Calculated properties

According to HSE06@PBE, ordered Ta₁.₅Nb₀.₅O₅ (Pm) (+4.5% (100) biaxial strain) has a calculated smallest valence-to-conduction band gap at the same k-point of 3.835 eV.

At the DFT (r2SCAN) level, InNaO (indium sodium oxide) (P4/mmm) shows a DOS within ~0.4 eV of EF of 0.226 states/eV per atom.

At the DFT (r2SCAN) level, KBiHf₂O₆ (potassium bismuth hafnium oxide) (P4/mmm) shows a D_calc of 8.526 g/cc, an average nearest-neighbor distance ⟨dNN⟩ of 2.201 Å, a cell parameter a of 4.085 Å, a c-axis length of 8.183 Å and an average of the 12 shortest interatomic distances from the Bi site of 2.777 Å.

According to DFT (r2SCAN), Y₃Sc₄N₇ (yttrium scandium nitride) (C2/m) (C2/m configuration, 43% heteroatomic pairs) has an energy relative to the C2/m ordering with 48% unlike pairs of -0.921 meV/atom.

According to DFT (PBE), ordered Hf₀.₂₅Ti₀.₇₅O₂ (C2/m) ([001] axis strained uniaxially by -0.75%) has a cell volume per atom of 11.2 Å^3/atom.

At the DFT (PBE) level, Pb₂MnHgO₄ (lead manganese mercury oxide) (P4/mmm) (remark: doubtful: the gap is so narrow that the bands may be inverted) shows a reciprocal of the direction-averaged inverse hole effective mass of 0.884 m_e.

At the DFT (PBEsol) level, Ru₂PtNi intermetallic (P2/m) (external pressure of 3 GPa) shows a DOS within ~0.2 eV of EF of 1.526 states/eV per atom and a mean carrier speed at the Fermi energy of 3.030 10⁵ m/s.

At the GFN1-xTB (tight binding) level, a sheet of WSe2 (+0.5% biaxial strain in its plane) (remark: without LO-TO splitting) shows a highest Γ-point phonon frequency of 308 cm⁻¹.

According to HSEsol, Sc2ZnSiO6 (P21/c) (+0.75% shear strain between [100] and [010]) has a calculated bandgap energy of 6.24 eV.

At the DFT (PBEsol) level, La₂ScAlO₆ (lanthanum scandium aluminum oxide) (I4/m) (+0.8% (001) biaxial strain) shows a reciprocal of the direction-averaged inverse hole effective mass of 1.039 m_e, a strain energy per atom of 1.335 meV/atom and a mean in-plane normal stress in the tension-positive convention of 2.494 GPa.

According to GFN1-xTB (tight binding), In₂GaAl₃P₆ (indium gallium aluminum phosphide) (Cm) (remark: without LO-TO splitting) has a highest Γ-point phonon frequency of 385 cm⁻¹.

At the DFT (r2SCAN) level, Ba₂LuMn₃O₇ (barium lutetium manganese oxide) (Pmmm) shows a magnetic moment per atom of 0.98 μB per atom.